| compound | case | method | remark | result |
|---|---|---|---|---|
| ZrO2:Al (6.25 cat%) in the monoclinic P21/c phase with compensating V_O on 1.56% of sites | εxx = εyy = +1% referred to the polar phase's (001) plane, this phase's own lowest-energy orientation, one SQS realization, Zr30Al2O63 | r2SCAN+rVV10 | not checked against measurements | mean static permittivity (at fixed strain) 18.8; static permittivity normal to the film (at fixed strain, with its long axis in the film's plane and its twofold axis in the film's plane) 21.6; mean optical permittivity 4.74; lowest principal static permittivity (at fixed strain) 15.8; middle principal static permittivity (at fixed strain) 18.8; highest principal static permittivity (at fixed strain) 21.8 |
| baddeleyite-type (P21/c) HfO2 with 3.12% of O sites left empty and no charge compensation of the vacancies | Hf32O62 cell, energetically most favorable orientation of this phase when held to the polar phase's (111) plane at +2% equibiaxial strain | LDA | not checked against measurements | mean static permittivity (at fixed strain) 18.9; static permittivity normal to the film (at fixed strain, with its long axis at about 55° to the film's normal, its twofold axis at about 55° to the film's normal and the normal within its obtuse angle) 19.5; mean optical permittivity 5.72; lowest principal static permittivity (at fixed strain) 15.8; middle principal static permittivity (at fixed strain) 20.3; highest principal static permittivity (at fixed strain) 20.6 |
| Hf0.5Zr0.5O2 in the tetragonal P42/nmc structure with Mg replacing 6.25% of the cations, charge-balanced by vacancies on 3.12% of the O sites | εxx = εyy = +2% referred to the polar phase's (001) plane, this phase's own lowest-energy orientation, one SQS realization, Hf15Zr15Mg2O62 | r2SCAN+rVV10 | this method missed its lab check; the tetragonal cell is distorted, and is tetragonal only on average | mean static permittivity (at fixed strain) 37.9; static permittivity normal to the film (at fixed strain, with its fourfold axis in the film's plane) 40.9; lowest principal static permittivity (at fixed strain) 20.4; middle principal static permittivity (at fixed strain) 39.8; highest principal static permittivity (at fixed strain) 53.5 |
| polar orthorhombic (Pca21) ZrO2 with La on 6.25% of the cation sites and Ta on 6.25% of the cation sites | (001) film at -2% biaxial strain, one quasi-random Zr28La2Ta2O64 cell | r2SCAN+rVV10 | not checked against measurements | mean static permittivity (at fixed strain) 25.5; static permittivity normal to the film (at fixed strain) 28.8; mean optical permittivity 5.09; static permittivity along the long axis a (at fixed strain) 21.3; static permittivity along b (at fixed strain) 26.4; static permittivity along the polar axis c (at fixed strain) 28.8 |
| Pca2₁ HfO2 with 12.5% Sc on cation sites, compensated by vacancies on 3.12% of O sites | (001) film, εxx = εyy = -2%, single SQS cell (Hf28Sc4O62) | r2SCAN | not checked against measurements | mean static permittivity (at fixed strain) 20.6; static permittivity normal to the film (at fixed strain) 23.5; mean optical permittivity 4.66; static permittivity along the long axis a (at fixed strain) 18.2; static permittivity along b (at fixed strain) 20.2; static permittivity along the polar axis c (at fixed strain) 23.5 |
| monoclinic (P21/c) HfO2 with N on 1.56% of the anion sites and F on 1.56% of the anion sites | σ = 0, Hf32O62NF supercell | PBEsol | - | mean static permittivity (at fixed strain) 18.1; lowest principal static permittivity (at fixed strain) 15.0; middle principal static permittivity (at fixed strain) 18.8; highest principal static permittivity (at fixed strain) 20.4 |
| Hf0.5Zr0.5O2:Ba (3.12 cat%) in the monoclinic P21/c phase with compensating V_O on 1.56% of sites | εxx = εyy = +2% referred to the polar phase's (001) plane, this phase's own lowest-energy orientation, one SQS realization, Zr16Hf15BaO63 | PBEsol | not checked against measurements | mean static permittivity (at fixed strain) 19.7; static permittivity normal to the film (at fixed strain, with its long axis in the film's plane and its twofold axis in the film's plane) 22.1; mean optical permittivity 5.09; lowest principal static permittivity (at fixed strain) 16.7; middle principal static permittivity (at fixed strain) 20.3; highest principal static permittivity (at fixed strain) 22.1 |
| HfO2:Ba (9.38 cat%) in the monoclinic P21/c phase with compensating V_O on 4.69% of sites | no applied stress, one SQS realization with cell contents Hf29Ba3O61 | LDA | - | mean static permittivity (at fixed strain) 18.3; lowest principal static permittivity (at fixed strain) 15.4; middle principal static permittivity (at fixed strain) 19.3; highest principal static permittivity (at fixed strain) 20.2 |